At the DFT (PBEsol) level, the band of the wag of CH2 bonded to C and N (mixed with the umbrella of CH3 bonded to C; 3 modes per cell) at the reacting site after the step N-H* + Hf(NEtMe)4 → N-Hf(NEtMe)3* + HNEtMe on NH₂-terminated α-cristobalite SiO₂(101) (4.9 NH₂/nm²) (A_cell = 1.6 nm²) (remark: not checked against measurements; one of several forms of this termination; the product may have lower forms; rough, from few k-points) shows an infrared intensity per cell, sum of the two in-plane polarizations of 37 km/mol.

According to DFT (PBEsol), the band of the symmetric N-H stretch of weakly hydrogen-bonded NH2 bonded to Si (2 modes per cell) at the reacting site after the step N-H* + Hf(MeCp)2Me(OMe) → N-Hf(MeCp)2(OMe)* + CH4 on β-Si3N4(0001) with 6.0 NH2 and 6.0 NH per nm² (1.5 nm² cell) (remark: not checked against measurements; the product may have lower forms; rough, from few k-points) has an infrared intensity per cell, sum of the two in-plane polarizations of 130 km/mol.

According to HSE06-D3(BJ), the band of the antisymmetric deformation of CH3 bonded to Si (6 modes per cell) at the reacting site after the step O-H* + SiMe3Cl → O-SiMe3* + HCl on hydroxylated α-Al₂O₃(0001) (15.3 bridging OH/nm²) (A_cell = 1.4 nm²) (remark: not checked against measurements; the product may have lower forms) has an integrated IR absorption intensity per cell, polarised along the surface normal of 9.1 km/mol.

According to DFT (PBEsol), the band of the twist of SiH2 bonded to Cl and Si (one mode per cell) at the reacting site before the step SiH2Cl* → SiH* + HCl(g) (at two bonded surface atoms (Si-SiH2Cl and Si-H)) on otherwise H-covered Si(110) (1.3 nm² cell) (remark: not checked against measurements; rough, from few k-points) has an infrared intensity per cell, sum of the two in-plane polarizations of 21 km/mol.

At the r2SCAN+rVV10 level, the band of the in-plane vibration of H bonded to three Ru (the lower in wavenumber of 2 such; one mode per cell) at the reacting site after the step N2H4 → NHNH2* + H* (N2H4 dissociates at a bond to H) on clean Ru(0001) surface (A_cell = 1.0 nm²) (remark: not checked against measurements; the product may have lower forms) shows an integrated IR absorption intensity per cell, polarised along the surface normal of 0.0 km/mol.

According to r2SCAN+rVV10, the band of the C-N stretch of NH bonded to C and Hf (mixed with the bend of CH bonded to two C; one mode per cell) at the reacting site after the step OH* + aniline → NHPh* + H2O on hydroxylated m-HfO₂(1̄11) (2.3 terminal OH and 2.3 μ-OH per nm²) (A_cell = 1.3 nm²) (remark: not checked against measurements; the product may have lower forms) has an integrated IR absorption intensity per cell, polarised along the surface normal of 34 km/mol.

At the rev-vdW-DF2 level, the band of the symmetric Si-C stretch of CH3 bonded to Si (one mode per cell) at the reacting site after the step O-H* + SiMe3(NMe2) → O-SiMe3* + HNMe2 on hydroxylated monoclinic ZrO₂(1̄11) slab carrying 4.5 bridging OH groups per square nanometer (A_cell = 1.3 nm²) (remark: not checked against measurements; the product may have lower forms) shows an integrated IR absorption intensity per cell, polarised along the surface normal of 0.2 km/mol.

According to DFT (PBEsol), the band of the Hf-Cl stretch of Cl bonded to Ge and Hf (one mode per cell) at the reacting site after the step HfCl4 → HfCl3* + Cl* on bare Ge(100), with buckled dimers (p(2×2)) (1.3 nm² cell) (remark: not checked against measurements; the product may have lower forms; rough, from few k-points) has an infrared intensity per cell, sum of the two in-plane polarizations of 170 km/mol.

According to rev-vdW-DF2, the band of the N-H stretch of hydrogen-bonded NH3 bonded to Ga (the 3rd highest in wavenumber of 3 such; 3 modes per cell) on GaN(0001), with NH2 on three in four of the top Ga atoms and NH3 on the rest (1.0 nm² cell) (remark: not checked against measurements; the slab has an unscreened polarization field) has an integrated IR absorption intensity per cell, polarised along the surface normal of 1.6 km/mol.

According to DFT (PBEsol), the band of the antisymmetric deformation of GeH3 bonded to Si (4 modes per cell) at the reacting site after the step Ge2H6(g) → GeH3* + GeH3* (at the two atoms of one dimer (bare Si and bare Si)) on otherwise H-covered Si0.25Ge0.75(001)-2×1 (2.5 nm² cell) (remark: not checked against measurements; the product may have lower forms) has an integrated IR absorption intensity per cell, polarised along the surface normal of 2.3 km/mol.

At the DFT (PBEsol) level, the band of the antisymmetric C-H stretch of CH3 bonded to Si (6 modes per cell) at the reacting site after the step O-H* + SiMe3(NMe2) → O-SiMe3* + HNMe2 on hydroxylated wurtzite ZnO(0001), with 5.6 bridging OH per nm² (1.1 nm² cell) (remark: not checked against measurements; the slab has an unscreened polarization field; the product may have lower forms; rough, from few k-points) shows an infrared intensity per cell, sum of the two in-plane polarizations of 65 km/mol.